First-principles data

Formula  Symmetry  Case  Theory  Result
wurtzite GaAs  -  +3.6% axial strain along [0001] at fixed cross-section  DFT (PBEsol)  mean NN distance 2.467 Å; shortest As nearest-neighbour distance 2.467 Å; longest As–X distance (X = first-shell neighbor) 2.522 Å
Ga4B3P7  Cm, No. 8  +3% axial strain along [001] at fixed cross-section  DFT (PBE)  mean NN distance 2.133 Å; shortest Ga nearest-neighbour distance 2.299 Å; longest Ga–X distance (X = first-shell neighbor) 2.465 Å
Ag5In3Sb4  Pmm2  +5.4% shear strain between [001] and [010]  DFT (PBEsol)  mean NN distance 2.925 Å; shortest Sb nearest-neighbour distance 2.887 Å; longest Sb–X distance (X = first-shell neighbor) 3.670 Å
TaWS3Se  P3m1, No. 156  +2% biaxial strain parallel to (0001), zero out-of-plane strain  PBE+D3(BJ)  mean NN distance 2.473 Å; shortest Ta nearest-neighbour distance 2.456 Å; longest Ta–X distance (X = first-shell neighbor) 2.589 Å
CsAu3Se2  P-3m1  -2.25% biaxial strain in the (10-10) plane, other dimensions held  DFT (PBEsol)  mean NN distance 2.641 Å; shortest Au nearest-neighbour distance 2.447 Å; longest Au–X distance (X = first-shell neighbor) 2.449 Å
AgLiMn2O4  Pmm2, No. 25  same cell size and shape as NaLiMn2O4  DFT (PBEsol)  mean NN distance 1.982 Å; ⟨dNN⟩ (Ag site, 6-fold coordination) 2.314 Å
NbW2ReSe8  Pmm2, No. 25  same cell size and shape as NbW2ReS8  rev-vdW-DF2  mean NN distance 2.507 Å; ⟨dNN⟩ (Se site, 3-fold coordination) 2.515 Å
CdHg3Te4  P-4m2  +3% shear strain between [100] and [001]  DFT (PBEsol)  mean NN distance 2.812 Å; shortest Cd nearest-neighbour distance 2.806 Å; longest Cd–X distance (X = first-shell neighbor) 2.819 Å
Ba4BiSb  I4mm, No. 107  -2.4% biaxial strain parallel to (001), zero out-of-plane strain  DFT (PBE)  mean NN distance 3.583 Å; shortest Sb nearest-neighbour distance 3.549 Å; longest Sb–X distance (X = first-shell neighbor) 3.782 Å
NiCo2AgAl2  P-4m2  on the lattice of NiCo2CuAl2  DFT (PBEsol)  mean NN distance 2.355 Å; ⟨dNN⟩ (Ag site, 10-fold coordination) 2.452 Å
ordered In0.75Ga0.25Te0.5Se0.5  P3m1, No. 156  +1% biaxial strain parallel to (0001), zero out-of-plane strain  PBE+D3(BJ)  mean NN distance 2.709 Å; shortest Ga nearest-neighbour distance 2.632 Å; longest Ga–X distance (X = first-shell neighbor) 2.705 Å
rutile TiO2  P42/mnm  -3% biaxial strain in the (001) plane, other dimensions held  DFT (PBEsol)  mean NN distance 1.912 Å; shortest O nearest-neighbour distance 1.912 Å; longest O–X distance (X = first-shell neighbor) 1.927 Å
ZnS  -  two-dimensional crystal  DFT (PBE)  mean NN distance 2.245 Å; thickness between the outermost atoms 0.000 Å; a-axis lattice constant 3.889 Å; ⟨dNN⟩ (Zn site, 3-fold coordination) 2.245 Å
Ga6AlP7  R3m, No. 160  +3% axial strain along [11-20] at fixed cross-section  DFT (PBE)  mean NN distance 2.394 Å; shortest Al nearest-neighbour distance 2.391 Å; longest Al–X distance (X = first-shell neighbor) 2.416 Å
ordered Cd0.5Zn0.5Ga2O4  F-43m, No. 216  +2.4% axial strain along [110] at fixed cross-section  DFT (PBEsol)  mean NN distance 2.013 Å; shortest Ga nearest-neighbour distance 1.991 Å; longest Ga–X distance (X = first-shell neighbor) 2.057 Å
ordered Sn0.5Si0.5C  P-4m2, No. 115  +2.4% biaxial strain parallel to (001), zero out-of-plane strain  DFT (PBE)  mean NN distance 2.030 Å; shortest Si nearest-neighbour distance 1.975 Å; longest Si–X distance (X = first-shell neighbor) 1.975 Å